Computed values

a-InGaZnO4 at a low density of 5.53 g/cm³, O atom (bonded to 1 In, 1 Ga and 1 Zn; 3.48 Å from the defect) at interstitial H (charge -1; as a hydroxyl; nearest metals Ga at 2.4 Å, Zn at 2.5 Å, Zn at 2.5 Å, Zn at 2.9 Å and Ga at 3.1 Å)
functional: DFT (r2SCAN)
remark: such values missed their lab check; a learned potential made the glass; it may ionize in a larger cell; metals trap two of the electrons, and in HSE06 such forms are almost never as stable as charge +1; includes a lasting rearrangement of the glass
oxygen-17 quadrupolar coupling C_Q: 5.08 MHz
asymmetry parameter of the nuclear quadrupole interaction: 0.59